First-principles data

At the ωB97X-D3(BJ) level, gaseous MgCl(OSiMe3) (name: chloro(trimethylsiloxo)magnesium) shows a net Hirshfeld charge on the Mg atom of 0.78 e, a net Hirshfeld charge on the Cl atom of -0.36 e and a Hirshfeld charge on the trimethylsiloxo ligand of -0.42 e.
According to ωB97X-D3(BJ), gaseous MgH(OMe)⁺ (doublet, cation of: hydrido(methoxo)magnesium) has a net Hirshfeld charge on the Mg atom of 0.84 e, a q_Hirshfeld(terminal H on central Mg) of -0.17 e, a total Hirshfeld charge of the OCH₃ ligand of 0.33 e, an unpaired spin population on magnesium from Hirshfeld analysis of 0.02, a Hirshfeld ρs of the terminal H at the central Mg of 0.00 and an OCH3 group spin population (Hirshfeld) of 0.98.
According to ωB97X-D3(BJ), gaseous Mg(NMe2)⁻ (singlet, anion of: (dimethylamido)magnesium) has a net Hirshfeld charge on the Mg atom of -0.39 e and a Hirshfeld partial charge of the N(CH3)2 ligand of -0.61 e.
According to ωB97X-D3(BJ), gaseous Mg(OEt)2⁺ (doublet, cation of: diethoxomagnesium) has a net Hirshfeld charge on the Mg atom of 0.94 e, a least positive Hirshfeld charge on one ethoxo ligand of -0.31 e, a most positive Hirshfeld charge on one ethoxo ligand of 0.37 e, an unpaired spin population on magnesium from Hirshfeld analysis of 0.02, a lowest Hirshfeld spin population on one ethoxo ligand of 0.00 and a highest Hirshfeld spin population on one ethoxo ligand of 0.97.
According to ωB97X-D3(BJ), gaseous MgH2⁺ (doublet, in loosely held pieces, cation of: magnesium dihydride) has a net Hirshfeld charge on the Mg atom of 0.89 e, a Hirshfeld charge on each H atom of 0.06 e, an unpaired spin population on magnesium from Hirshfeld analysis of 0.95 and a spin population (Hirshfeld) of each hydrogen atom of 0.03.